Calculated properties

DFT-r2SCAN gives Cd at the Si position in 4H-SiC in P6₃mc (at the h site of Si, total magnetic moment 2 μ_B for q = 0 and 1 μ_B for q = -1) (remark: such barriers missed their lab check, and real ones can be far lower) a Marcus activation energy for hole capture by the defect in charge state -1 of 0.20 eV.
HISS predicts that Mn at the La position in A-type La₂O₃ (overall spin moment 2 μB when the defect charge is +2, 3 μB when it is +1) (remark: one charge is never the lowest (negative U); the carrier changes its orbital on the way; the host also self-traps holes; such barriers missed their lab check, and real ones can be far lower) has a Marcus activation energy for hole capture by the defect in charge state +1 of 0.00 eV.
DFT-r2SCAN gives a C-vacancy complex (C_{Si}–V_{Si}) in Si (overall spin moment 0 μB when the defect charge is 0, 1 μB when it is -1) (remark: the spin is unsure; may be a broken-symmetry spin state; such barriers missed their lab check, and real ones can be far lower) a Marcus activation energy for hole capture by the defect in charge state -1 of 0.36 eV.
DFT-r2SCAN predicts that interstitial W in GaN (N↑ − N↓ equivalent to 1 μB at q = +3 and 2 μB at q = +2, higher-lying local minimum at q = +3) (remark: the carrier changes its orbital on the way; such barriers missed their lab check, and real ones can be far lower) has an electron capture barrier from Marcus theory (initial charge state +3) of 0.35 eV and a Marcus activation energy for hole capture by the defect in charge state +2 of 0.02 eV.
DD-r2SCAN gives a P monovacancy in InP (overall spin moment 1 μB when the defect charge is +2, 0 μB when it is +1) (remark: one charge is never the lowest (negative U); one vibration describes it poorly; from an extrapolated curve; such barriers missed their lab check, and real ones can be far lower) a Marcus activation energy for hole capture by the defect in charge state +1 of 0.12 eV.
DD-r2SCAN gives interstitial Hf in monoclinic HfO2 in P21/c (net spin 0 μB at charge +4 and 1 μB at charge +3) (remark: an unsure charge correction; the host also self-traps holes; such barriers missed their lab check, and real ones can be far lower) a Marcus activation energy for hole capture by the defect in charge state +3 of 2.21 eV.
DD-r2SCAN predicts that Ir at the Ga position in CuAu-I ordered InGaAs₂ in P4̄m2 (overall spin moment 0 μB when the defect charge is +2, 1 μB when it is +1) (remark: such barriers missed their lab check, and real ones can be far lower) has an electron capture barrier from Marcus theory (initial charge state +2) of 0.33 eV, an Eb,p (classical, CC diagram, q = +1 before capture) of 0.01 eV and a Marcus activation energy for hole capture by the defect in charge state +1 of 0.01 eV.
DD-r2SCAN gives interstitial Ag in β-Si₃N₄ in P6₃/m (overall spin moment 0 μB when the defect charge is +1, 1 μB when it is 0) (remark: such barriers missed their lab check, and real ones can be far lower) an electron capture barrier from Marcus theory (initial charge state +1) of 0.23 eV.
DFT-r2SCAN predicts that S at the O position in alpha-Al₂O₃ in R3̄c (overall spin moment 1 μB when the defect charge is +1, 0 μB when it is 0) (remark: one charge is never the lowest (negative U); such barriers missed their lab check, and real ones can be far lower) has a Marcus activation energy for hole capture by the defect in charge state 0 of 0.00 eV.
DFT-r2SCAN predicts that C at the N position in AlN (overall spin moment 2 μB when the defect charge is +1, 1 μB when it is 0) (remark: from an extrapolated curve; such barriers missed their lab check, and real ones can be far lower) has a Marcus activation energy for hole capture by the defect in charge state 0 of 0.06 eV.
DFT-HSE06 gives a vacancy–H defect pair (V_{O}–Hᵢ) in bixbyite In₂O₃ (overall spin moment 0 μB when the defect charge is +3, 1 μB when it is +2) (remark: one charge is never the lowest (negative U); the pair isn't bound at some charges; the host also self-traps holes; from an extrapolated curve; such barriers missed their lab check, and real ones can be far lower) a Marcus activation energy for hole capture by the defect in charge state +2 of 1.96 eV.
HISS gives a Ge vacancy in Ge (overall spin moment 0 μB when the defect charge is 0, 1 μB when it is -1) (remark: the spin is unsure; such barriers missed their lab check, and real ones can be far lower) an electron capture barrier from Marcus theory (initial charge state 0) of 1.07 eV and a Marcus activation energy for hole capture by the defect in charge state -1 of 0.14 eV.
DD-r2SCAN gives a C–vacancy defect pair (C_{Si}–V_{Si}) in zinc-blende SiGe in F4̄3m (chemically ordered alloy, total spin moment of 1 μ_B in the -1 charge state and 0 μ_B in the -2 charge state) (remark: the spin is unsure; the same atoms are lower as another defect; a lower electronic state was found; such barriers missed their lab check, and real ones can be far lower) an electron capture barrier from Marcus theory (initial charge state -1) of 0.03 eV and a Marcus activation energy for hole capture by the defect in charge state -2 of 0.43 eV.
DD-r2SCAN gives an oxygen divacancy (V_{O}–V_{O}) in ZnO (overall spin moment 1 μB when the defect charge is +1, 0 μB when it is 0) (remark: one charge is never the lowest (negative U); the pair isn't bound at some charges; such barriers missed their lab check, and real ones can be far lower) an electron capture barrier from Marcus theory (initial charge state +1) of 0.01 eV and a Marcus activation energy for hole capture by the defect in charge state 0 of 0.29 eV.
HISS predicts that As on O's site in beta-Ga2O3 in C2/m (on the O site with 4 Ga neighbours at a mean 2.01 Å, net spin 0 μB at charge +5 and 1 μB at charge +4) (remark: it has rearranged away from the named sites; the same atoms are lower as another defect; one charge is never the lowest (negative U); an unsure charge correction; the host also self-traps holes; from an extrapolated curve; such barriers missed their lab check, and real ones can be far lower) has a Marcus activation energy for hole capture by the defect in charge state +4 of 0.12 eV.
DFT-r2SCAN predicts that S at the O position in InGaZnO₄ in P2/m (cation-ordered structure, O site coordinated by 2 Ga + 2 Zn, average distance 1.99 Å, total magnetic moment 1 μB for q = +3 and 0 μB for q = +2, metastable configuration for q = +3) (remark: one charge is never the lowest (negative U); an unsure charge correction; one charge would lose its carrier to a band; from an extrapolated curve; such barriers missed their lab check, and real ones can be far lower) has an electron capture barrier from Marcus theory (initial charge state +3) of 0.97 eV and a Marcus activation energy for hole capture by the defect in charge state +2 of 0.56 eV.
DFT-r2SCAN gives Os at the Zr position in monoclinic ZrO₂ (N↑ − N↓ equivalent to 0 μB at q = -2 and 1 μB at q = -3, higher-lying local minimum at q = -2) (remark: a lower electronic state was found; one charge is never the lowest (negative U); the host also self-traps holes; such barriers missed their lab check, and real ones can be far lower) a Marcus activation energy for hole capture by the defect in charge state -3 of 1.29 eV.
HISS predicts that B on Si's site in alpha-quartz SiO2 in P3221 (net spin 1 μB at charge 0 and 0 μB at charge -1) (remark: one vibration describes it poorly; the carrier changes its orbital on the way; such barriers missed their lab check, and real ones can be far lower) has an electron capture barrier from Marcus theory (initial charge state 0) of 2.03 eV and a Marcus activation energy for hole capture by the defect in charge state -1 of 0.02 eV.
DFT-HSE06 predicts that Ge on C's site next to a vacancy of C in C in Fd-3m (net spin 1 μB at charge +1 and 2 μB at charge 0) (remark: such barriers missed their lab check, and real ones can be far lower) has a Marcus activation energy for hole capture by the defect in charge state 0 of 0.37 eV.